DFT results

Crystal	System	Theory	Remark	Result
alpha-cristobalite SiO2(101) with 4.9 surface hydroxyls per nm² present as single silanols	reaction O-H* + RuO4 → O-RuO3(OH)*, supercell area 1.63 nm², p_gas = 10 Pa	transition-state theory on r2SCAN+rVV10	this method missed its lab check on sticking probabilities	Arrhenius activation energy of the reaction from the adsorbed state (250 °C) 1.18 eV; log10 of the prefactor of the reaction from the adsorbed state in s⁻¹ (250 °C) 11.8; log10 of the rate constant of the reaction from the adsorbed state in s⁻¹ (250 °C) 0.5; log10 of the reverse rate constant in s⁻¹ (250 °C) 10.8; log10 of the forward rate per site in s⁻¹, ignoring the reverse reaction (250 °C) -7.2
F-terminated amorphous Al2O3 (7.2 F nm⁻²)	reaction F* + RuO4 → RuO4F* (bound by one of its O in the place of that F), supercell area 1.11 nm², p_gas = 10 Pa	transition-state theory on rev-vdW-DF2//r2SCAN+rVV10	this method missed its lab check on sticking probabilities; one patch of a glass that a learned potential made; the slab has a lower form	Arrhenius activation energy of the reaction from the adsorbed state (250 °C) 1.05 eV; log10 of the rate constant of the reaction from the adsorbed state in s⁻¹ (250 °C) 2.0; log10 of the reverse rate constant in s⁻¹ (250 °C) 10.2; log10 of the forward rate per site in s⁻¹, ignoring the reverse reaction (250 °C) -3.6
Ru(0001) (clean surface)	reaction Si(OH)(OtBu)3 → C12H27O4Si* + H* (by O-H scission; Si(OH)(OtBu)3 = tris(tert-butoxy)(hydroxy)silane), supercell area 1.01 nm², p_gas = 10 Pa	transition-state theory on optB88-vdW//r2SCAN+rVV10	r2SCAN+rVV10 missed its lab check on sticking probabilities; crowded by its periodic images; with estimated vibrations	Arrhenius activation energy of the reaction from the adsorbed state (250 °C) 0.40 eV; log10 of the rate constant of the reaction from the adsorbed state in s⁻¹ (250 °C) 8.2; log10 of the reverse rate constant in s⁻¹ (250 °C) 1.8; log10 of the reaction probability per collision (250 °C) 0.0
Cu2O(100) surface bearing 5.6 bridging OH groups per nm², representing the native oxide of copper	reaction Ru(EtCp)2 → C14H17Ru* + H* (by C-H scission, and then H2O leaves to the gas; Ru(EtCp)2 = bis(ethylcyclopentadienyl)ruthenium) at a full inhibitor layer of acetic acid (bound by AcOH + OH* → C2H3O2* + H2O; 5.6 per nm²), less one molecule per cell,, supercell area 1.43 nm², p_gas = 10 Pa	transition-state theory on HSE06-D3(BJ)//r2SCAN+rVV10	not checked against measurements; with estimated vibrations	Arrhenius activation energy of the reaction from the adsorbed state (250 °C) 2.06 eV; log10 of the rate constant of the reaction from the adsorbed state in s⁻¹ (250 °C) -7.0; log10 of the reverse rate constant in s⁻¹ (250 °C) 5.2; Arrhenius activation energy of desorption of the gaseous product (250 °C) 0.85 eV; log10 of the rate constant of desorption of the gaseous product in s⁻¹ (250 °C) 8.3; log10 of the reaction probability per collision (250 °C) -18.7
a-Si3N4 with an areal density of 4.3 per nm² for NH2 and 4.3 per nm² for NH	reaction N-H* + Ru(EtCp)2 → N-Ru(EtCp)* + EtCpH (Ru(EtCp)2 = bis(ethylcyclopentadienyl)ruthenium) at a full inhibitor layer of benzoic acid (bound by PhCOOH + NH2* → C7H5O2* + NH3; 4.3 per nm²), less one molecule per cell,, supercell area 1.16 nm², p_gas = 10 Pa	transition-state theory on rev-vdW-DF2//r2SCAN+rVV10	not checked against measurements; from a constrained structure, not a true saddle; its edge-sharing tetrahedra may be unusually reactive; one patch of a glass that a learned potential made; the slab has a lower form; with estimated vibrations	Arrhenius activation energy of the reaction from the adsorbed state (250 °C) 5.38 eV; log10 of the rate constant of the reaction from the adsorbed state in s⁻¹ (250 °C) -38.9; log10 of the reaction probability per collision (250 °C) -51.4
amorphous TiO2 surface with an OH density of 4.1 nm⁻²	reaction O-H* + Hf(MeCp)2Me(OMe) → O-Hf(MeCp)2Me* + MeOH (Hf(MeCp)2Me(OMe) = methoxo(methyl)bis(methylcyclopentadienyl)hafnium), supercell area 1.46 nm², p_gas = 10 Pa	transition-state theory on optB88-vdW//r2SCAN+rVV10	r2SCAN+rVV10 missed its lab check on sticking probabilities; one patch of a glass that a learned potential made; with estimated vibrations	Arrhenius activation energy of the reaction from the adsorbed state (250 °C) 0.33 eV; log10 of the rate constant of the reaction from the adsorbed state in s⁻¹ (250 °C) 11.3; log10 of the reverse rate constant in s⁻¹ (250 °C) 9.6; log10 of the reaction probability per collision (250 °C) 0.0
bare Mo(110)	reaction MoCp2H2 → C10H11Mo* + H* (by C-H scission; MoCp2H2 = bis(cyclopentadienyl)dihydridomolybdenum) at a full inhibitor layer of acetylacetone (enol) (bound by Hacac → C5H7O2* + ½ H2; 3.3 per nm²), less one molecule per cell,, 1.54 nm² cell, gas at 10 Pa	transition-state theory on rev-vdW-DF2//r2SCAN+rVV10	not checked against measurements; the top may be a constrained point on the way into the layer; with estimated vibrations	Arrhenius activation energy of the reaction from the adsorbed state (250 °C) 1.76 eV; log10 of the rate constant of the reaction from the adsorbed state in s⁻¹ (250 °C) -5.1; log10 of the reverse rate constant in s⁻¹ (250 °C) 9.5; log10 of the reaction probability per collision (250 °C) -16.5
amorphous WO3 with an OH density of 4.1 nm⁻², as a model of native W oxide	reaction O-H* + HfCp2Me2 → O-Hf(C5H5)2Me* + CH4 (HfCp2Me2 = bis(cyclopentadienyl)dimethylhafnium), supercell area 1.46 nm², p_gas = 10 Pa	transition-state theory on r2SCAN+rVV10	this method missed its lab check on sticking probabilities; a lower path may exist; one patch of a glass that a learned potential made	Arrhenius activation energy of the reaction from the adsorbed state (250 °C) 0.06 eV; log10 of the prefactor of the reaction from the adsorbed state in s⁻¹ (250 °C) 11.9; log10 of the rate constant of the reaction from the adsorbed state in s⁻¹ (250 °C) 11.3; log10 of the reverse rate constant in s⁻¹ (250 °C) -10.9; log10 of the reaction probability per collision (250 °C) 0.0
W(110) (clean surface)	reaction HfCp(OMe)3 → C8H13HfO3* + H* (by C-H scission; HfCp(OMe)3 = (cyclopentadienyl)trimethoxohafnium) at a full inhibitor layer of bis(dimethylamino)dimethylsilane (bound by SiMe2(NMe2)2 → SiC4H12N* + C2H6N*; 1.3 per nm²), less one molecule per cell,, supercell area 1.48 nm², p_gas = 10 Pa	transition-state theory on rev-vdW-DF2//r2SCAN+rVV10	not checked against measurements; with estimated vibrations	Arrhenius activation energy of the reaction from the adsorbed state (250 °C) 0.08 eV; log10 of the rate constant of the reaction from the adsorbed state in s⁻¹ (250 °C) 12.4; log10 of the reverse rate constant in s⁻¹ (250 °C) 3.5; log10 of the reaction probability per collision (250 °C) 0.0
(111)-oriented TiN terminated by a full monolayer of fluorine instead of the next plane of nitrogen	reaction F* + H2 → H* + HF, supercell area 0.93 nm², p_gas = 10 Pa	transition-state theory on rev-vdW-DF2//r2SCAN+rVV10	r2SCAN+rVV10 missed its lab check on barriers	Arrhenius activation energy of the reaction from the adsorbed state (250 °C) 1.85 eV; log10 of the rate constant of the reaction from the adsorbed state in s⁻¹ (250 °C) -9.0; log10 of the reverse rate constant in s⁻¹ (250 °C) 12.7; log10 of the reaction probability per collision (250 °C) -20.8
amorphous HfO2 surface with an OH density of 6.7 nm⁻²	reaction Hf(NMe2)4 → HfC8H24N4(H)* (in which the surface's O-H bond parts, with what it took from the surface in brackets; Hf(NMe2)4 = tetrakis(dimethylamido)hafnium) at a full inhibitor layer of trimethoxy(propyl)silane (bound by Si(nPr)(OMe)3 + H* → SiC5H13O2* + CH4O; 2.5 per nm²), supercell area 1.19 nm², p_gas = 10 Pa	transition-state theory on r2SCAN+rVV10	not checked against measurements; an unconfirmed saddle; one patch of a glass that a learned potential made; with estimated vibrations	Arrhenius activation energy of the reaction from the adsorbed state (250 °C) 1.01 eV; log10 of the prefactor of the reaction from the adsorbed state in s⁻¹ (250 °C) 9.9; log10 of the rate constant of the reaction from the adsorbed state in s⁻¹ (250 °C) 0.2; log10 of the reverse rate constant in s⁻¹ (250 °C) 12.5; log10 of the forward rate per site in s⁻¹, ignoring the reverse reaction (250 °C) -9.2
Cu(111) (clean surface)	reaction Hf(OtBu)4 → Hf(OtBu)3* + OtBu* (Hf(OtBu)4 = tetrakis(tert-butoxo)hafnium) at a full inhibitor layer of butanethiol (bound by BuSH → C4H9S* + ½ H2; 6.1 per nm²), supercell area 1.48 nm², p_gas = 10 Pa	transition-state theory on rev-vdW-DF2//r2SCAN+rVV10	not checked against measurements; a higher saddle may lie on the way; a surface atom is drawn up, over an unknown barrier; an inhibitor lifts off the surface, over an unknown barrier; an unconfirmed saddle; includes a rearrangement of the surface; the inhibitors move aside, over an unknown barrier; with estimated vibrations	Arrhenius activation energy of the reaction from the adsorbed state (250 °C) 2.35 eV; log10 of the rate constant of the reaction from the adsorbed state in s⁻¹ (250 °C) -10.0; log10 of the forward rate per site in s⁻¹, ignoring the reverse reaction (250 °C) -23.0
bare C54 TiSi2(001) surface	reaction [C2H6N]* + Ru(tmm)(CO)3 → [C2H6N]Ru(tmm)(CO)2* + CO (Ru(tmm)(CO)3 = tricarbonyl(trimethylenemethane)ruthenium) at a full inhibitor layer of bis(dimethylamino)dimethylsilane (bound by SiMe2(NMe2)2 → SiC4H12N* + C2H6N*; 1.3 per nm²), supercell area 1.57 nm², p_gas = 10 Pa	transition-state theory on rev-vdW-DF2//r2SCAN+rVV10	not checked against measurements; a higher saddle may lie on the way; from a constrained structure, not a true saddle; the constraint may raise the top; the slab has a lower form; the true top may be higher; with estimated vibrations	Arrhenius activation energy of the reaction from the adsorbed state (250 °C) 3.47 eV; log10 of the rate constant of the reaction from the adsorbed state in s⁻¹ (250 °C) -20.4; log10 of the reaction probability per collision (250 °C) -31.3
amorphous Ta2O5 surface with an OH density of 4.7 nm⁻²	reaction O-H* + hexyne → O-(hexyne·H)* (hexyne = 3-hexyne), supercell area 1.27 nm², p_gas = 10 Pa	transition-state theory on ωB97M-V//r2SCAN+rVV10	r2SCAN+rVV10 missed its lab check on sticking probabilities; a lower path may exist; one patch of a glass that a learned potential made; the saddle may be that of another motion; the slab has a lower form	Arrhenius activation energy of the reaction from the adsorbed state (250 °C) 1.56 eV; log10 of the rate constant of the reaction from the adsorbed state in s⁻¹ (250 °C) -3.5; log10 of the reverse rate constant in s⁻¹ (250 °C) -7.9; log10 of the reaction probability per collision (250 °C) -12.1
H-capped silicon (100)-(2×1) surface, one H on each atom of the dimers	reaction Si-H* + Ru(dmpd)2 → Si-Ru(dmpd)* + Hdmpd (with further changes of bonds; Ru(dmpd)2 = bis(2,4-dimethylpentadienyl)ruthenium), supercell area 1.18 nm², p_gas = 10 Pa	transition-state theory on HSE06-D3(BJ)//r2SCAN+rVV10	r2SCAN+rVV10 missed its lab check on sticking probabilities; a lower path may exist; crowded by its periodic images; the saddle may be that of another motion; with estimated vibrations	Arrhenius activation energy of the reaction from the adsorbed state (250 °C) 1.48 eV; log10 of the rate constant of the reaction from the adsorbed state in s⁻¹ (250 °C) -4.4; log10 of the reverse rate constant in s⁻¹ (250 °C) -2.1; log10 of the reaction probability per collision (250 °C) -15.9